interstitial O2 in a-InGaZnO4 (charge -1, as a superoxide ion, with O bonded to no metal, and O bonded to In at 2.30 Å, In at 2.38 Å) was studied in r²SCAN (remark: a learned potential made the glass), where its d_O–O equals 1.322 Å, its highest harmonic vibrational frequency of the defect atoms (host fixed) equals 1161 cm⁻¹ and its mean Bader charge on those oxygen atoms equals -0.42 e. Within r²SCAN, amorphous indium gallium zinc oxide (In:Ga:Zn = 2:1:3 in atomic ratio) with interstitial oxygen (charge 0, as a peroxide ion, with O bonded to Zn at 1.90 Å, Zn at 2.05 Å, and O bonded to Zn at 2.08 Å, Zn at 2.12 Å, In at 2.14 Å) (remark: a learned potential made the glass) is found to have a d_O–O of 1.474 Å, a highest harmonic vibrational frequency of the defect atoms (host fixed) of 889 cm⁻¹ and a mean Bader charge on those oxygen atoms of -0.70 e. Within r²SCAN, interstitial O in amorphous In-Ga-Zn oxide (In:Ga:Zn = 5:1:6) (charge 0, as a peroxide ion, with O bonded to Zn at 2.04 Å, In at 2.22 Å, and O bonded to In at 2.36 Å, In at 2.44 Å, In at 2.47 Å) (remark: a learned potential made the glass) is found to have a d_O–O of 1.494 Å, a highest harmonic vibrational frequency of the defect atoms (host fixed) of 834 cm⁻¹ and a mean Bader charge on those oxygen atoms of -0.72 e. amorphous indium gallium zinc oxide (In:Ga:Zn = 2:3:1 in atomic ratio) with interstitial oxygen (charge 0, as a peroxide ion, with O bonded to Ga at 1.89 Å, In at 2.37 Å, and O bonded to Ga at 1.94 Å, In at 2.20 Å) was studied in r²SCAN (remark: a learned potential made the glass), where its d_O–O equals 1.480 Å, its highest harmonic vibrational frequency of the defect atoms (host fixed) equals 889 cm⁻¹ and its mean Bader charge on those oxygen atoms equals -0.71 e. an interstitial O2 molecule in amorphous In-Ga-Zn oxide (In:Ga:Zn = 1:4:1) (charge -1, as a superoxide ion, with O bonded to Ga at 2.10 Å, In at 2.35 Å, and O bonded to Ga at 2.26 Å, Zn at 2.39 Å) was studied in r²SCAN (remark: a learned potential made the glass), where its d_O–O equals 1.319 Å, its highest harmonic vibrational frequency of the defect atoms (host fixed) equals 1174 cm⁻¹ and its mean Bader charge on those oxygen atoms equals -0.42 e. Within r²SCAN, the +2 charge state of a peroxide created by self-trapping of holes in a-In-Ga-O (In-to-Ga ratio of 1 to 1) (charge +2, as a peroxide ion, with O bonded to Ga at 1.87 Å, In at 2.18 Å, and O bonded to Ga at 1.93 Å, In at 2.59 Å) (remark: a learned potential made the glass) is found to have a d_O–O of 1.476 Å, a highest harmonic vibrational frequency of the defect atoms (host fixed) of 887 cm⁻¹ and a mean Bader charge on those oxygen atoms of -0.71 e. interstitial O2 in amorphous In-Zn-O (In:Zn = 5:1) (q = 0, molecular O2 (S = 1), no metal–O bonds) was studied in r²SCAN (remark: a learned potential made the glass), where its d_O–O equals 1.210 Å, its highest harmonic vibrational frequency of the defect atoms (host fixed) equals 1524 cm⁻¹ and its mean Bader charge on those oxygen atoms equals -0.07 e. amorphous indium gallium zinc oxide (In:Ga:Zn = 1:1:4 in atomic ratio) with interstitial oxygen (charge 0, as a peroxide ion, with O bonded to Zn at 1.94 Å, Zn at 2.02 Å, Zn at 2.26 Å, and O bonded to In at 2.11 Å, In at 2.19 Å) was studied in r²SCAN (remark: a learned potential made the glass), where its d_O–O equals 1.467 Å, its highest harmonic vibrational frequency of the defect atoms (host fixed) equals 909 cm⁻¹ and its mean Bader charge on those oxygen atoms equals -0.70 e. a peroxide center from intrinsic hole trapping (q = +2) in amorphous indium-gallium-zinc oxide with a metal atom ratio of 5:1:3 (charge +2, as a peroxide ion, with O bonded to In at 2.13 Å, In at 2.24 Å, and O bonded to In at 2.19 Å, In at 2.27 Å, In at 2.64 Å) was studied in r²SCAN (remark: a learned potential made the glass; the holes would rather be in the valence band), where its d_O–O equals 1.489 Å, its highest harmonic vibrational frequency of the defect atoms (host fixed) equals 860 cm⁻¹ and its mean Bader charge on those oxygen atoms equals -0.70 e. the +2 charge state of a peroxide created by self-trapping of holes in a-In-Zn-O (In-to-Zn ratio of 1 to 3) (charge +2, as a peroxide ion, with O bonded to Zn at 2.04 Å, Zn at 2.07 Å, In at 2.56 Å, and O bonded to Zn at 1.95 Å, Zn at 2.19 Å, In at 2.32 Å) was studied in r²SCAN (remark: a learned potential made the glass; the holes would rather be in the valence band), where its d_O–O equals 1.493 Å, its highest harmonic vibrational frequency of the defect atoms (host fixed) equals 821 cm⁻¹ and its mean Bader charge on those oxygen atoms equals -0.70 e. Within r²SCAN, oxygen interstitial (O_i) in amorphous In-Zn oxide with In:Zn = 1:5 (charge 0, as a peroxide ion, with O bonded to Zn at 2.05 Å, In at 2.39 Å, and O bonded to Zn at 2.03 Å, Zn at 2.22 Å) (remark: a learned potential made the glass) is found to have a d_O–O of 1.505 Å, a highest harmonic vibrational frequency of the defect atoms (host fixed) of 826 cm⁻¹ and a mean Bader charge on those oxygen atoms of -0.73 e. an interstitial O2 molecule in amorphous In-Zn oxide (In:Zn = 2:1) (charge 0, as a triplet O2 molecule, with O bonded to no metal, and O bonded to Zn at 2.27 Å, Zn at 2.45 Å) was studied in r²SCAN (remark: a learned potential made the glass), where its d_O–O equals 1.219 Å, its highest harmonic vibrational frequency of the defect atoms (host fixed) equals 1459 cm⁻¹ and its mean Bader charge on those oxygen atoms equals -0.10 e.